Calculated properties

CsMoF₆ (Immm)
functional: r2SCAN+U shifted to the HSE06 gap
refractive index at 589 nm (along a): 1.40
refractive index at 589 nm (along b): 1.41
refractive index at 589 nm (along c): 1.40

CoV₅(PO₄)₆ (P1)
functional: r2SCAN+U shifted to the HSE06 gap
refractive index at 589 nm (at 23° from c): 2.02
refractive index at 589 nm (at 57° from b): 2.10
refractive index at 589 nm (at 47° from a): 2.13

Li4HI5 (Cm)
functional: r2SCAN shifted to the HSE06 gap with spin–orbit coupling
refractive index at 589 nm (along b): 1.82
refractive index at 589 nm (at 42° from a): 1.84
refractive index at 589 nm (at 46° from c): 1.92

IrPTe (Pmn2₁)
functional: r2SCAN shifted to the HSE06 gap
refractive index at 589 nm (along a): 4.60
refractive index at 589 nm (along b): 5.47
refractive index at 589 nm (along c): 4.62

YMnF7 (P21/c)
functional: r2SCAN+U shifted to the HSE06 gap
refractive index at 589 nm (at 15° from c): 1.62
refractive index at 589 nm (along b): 1.62
refractive index at 589 nm (at 13° from a): 1.64

K₃GdAs₂S₈ (C2/c)
functional: r2SCAN+rVV10 shifted to the HSE06 gap
refractive index at 589 nm (at 31° from a): 2.14
refractive index at 589 nm (at 58° from c): 2.24
refractive index at 589 nm (along b): 2.27

PdS₂Cl₆ (P1̄)
functional: r2SCAN+rVV10 shifted to the HSE06 gap
refractive index at 589 nm (at 11° from a): 1.99
refractive index at 589 nm (at 13° from b): 2.35
refractive index at 589 nm (at 26° from c): 2.37

C₁₃H₉NO₄ (P1̄)
functional: r2SCAN+rVV10 shifted to the HSE06 gap
refractive index at 589 nm (at 30° from c): 1.31
refractive index at 589 nm (at 39° from b): 1.41
refractive index at 589 nm (at 51° from a): 2.16

Li₆CrCl₈ (I4/mmm)
functional: r2SCAN+U shifted to the HSE06 gap
refractive index at 589 nm (across c): 1.72
refractive index at 589 nm (along c): 1.71

Rb₅PaSe₅ (C2/m)
functional: r2SCAN+rVV10 shifted to the HSE06 gap
refractive index at 589 nm (at 12° from a): 2.19
refractive index at 589 nm (at 32° from c): 2.22
refractive index at 589 nm (along b): 2.34

C₂₀H₂₆N₄O₆S₂ (P1̄)
functional: r2SCAN+rVV10 shifted to the HSE06 gap
refractive index at 589 nm (at 31° from a): 1.56
refractive index at 589 nm (along c): 1.88
refractive index at 589 nm (at 29° from b): 2.36

NaFeAlH₆ (P312)
functional: r2SCAN shifted to the HSE06 gap
refractive index at 589 nm (across c): 2.01
refractive index at 589 nm (along c): 1.79